Calculated properties

PBEsol predicts that monoclinic ordered BaMg0.5Cd0.5Zn2Au2 (C2/m) (lattice fixed to that of Ba2MgInAu4Zn4) has a lowest optical phonon at the zone centre (negative if imaginary) of 41.60 cm⁻¹.